According to transition-state theory on r2SCAN+rVV10 (no better than guessing on published processes), the initial uptake of HfI4 after the inhibitor pyridine (100 Pa; a layer with a one-molecule gap in each cell wherever it stays) on pair of bare Cu(111) and, as its reference, amorphous SiO2 with 4.1 OH/nm² (p_precursor = 10 Pa) (remark: this method missed its lab check on sticking probabilities; first steps on ideal surfaces, not a film's selectivity; one patch of a glass that a learned potential made; the reference surface relaxed to a lower form; the slab has a lower form; this approach missed its lab check on selectivity; uptake on Cu(111) may be too low) has a lg of the substrate-to-substrate uptake rate ratio, Cu(111) divided by SiO2, T = 150 °C of 0.0 and a lg of the substrate-to-substrate uptake rate ratio, Cu(111) divided by SiO2, T = 350 °C of 0.0.